First-principles data

crystal	space group	case	theory	remark	result
α-cristobalite SiO<sub>2</sub>(101) with 4.9 Q³ silanols/nm²	-	Ga atom (in C2H6Ga; bonded to H and C, and to 2 O of the surface) of the adsorbed product of the step O-GaEt2* → O-GaHEt* + CH2=CH2 (earlier: GaEt3 binds at O-H and loses Et as C2H6), adsorption density 0.61 nm⁻²	PBEsol ΔSCF on r2SCAN+rVV10 geometries	not checked against measurements; the product may have lower forms	Ga 2p3/2 XPS binding-energy shift referenced to Ga bonded to 3 C in gaseous Ga(C2H5)3 0.41 eV
hydroxylated monoclinic HfO<sub>2</sub>(-111) surface (2.3 terminal OH/nm², 2.3 bridging OH/nm²)	-	O atom (in C8H10O2Ru; bonded to C, and to Hf of the surface) of the adsorbed product of the step Ru(dmbd)(CO)3 → Ru(dmbd)(CO)2* + CO (dmbd = 2,3-dimethylbutadiene), adsorption density 0.76 nm⁻²	r2SCAN on r2SCAN+rVV10 geometries	the product may have lower forms	Q<sub>Bader</sub> of O (ground state) -1.24 e; Bader charge on core-ionised O, counting the hole's positive charge -0.75 e; adsorbate Bader electron gain in the core-hole state (overstates charge transfer) 0.15
β-Ga2O3	C2/m	Li on Ga's site, charge -1, spin 1/2, on the Ga site with 4 O at a mean 1.84 Å, about Cs symmetry, nucleus: Ga with 6 O at 1.93 to 2.12 Å, 4.7 Å from the atom with the most spin, mean of 2 alike	HSE06	the isotropic part lacks core polarization	⁶⁹Ga isotropic hyperfine coupling -3.01 MHz; ⁶⁹Ga anisotropic hyperfine parameter b (A∥ = a + 2b) 0.33 MHz
single H<sub>2</sub>S molecule on unsupported monolayer h-BN with a naphthalene-shaped ten-atom nanopore whose 8 edge atoms are singly H-passivated	-	physisorption well, upper side, with the relaxed defect's faces distinguishable and one taken as upper	r2SCAN+rVV10	-	shortest S(molecule)–B(sheet) distance 3.78 Å; d(S–H)_max in the molecule 1.343 Å; largest atomic shift in the 2D host lattice 0.59 Å; total magnetic moment μ<sub>tot</sub> (spin contribution) 0.00 μ_B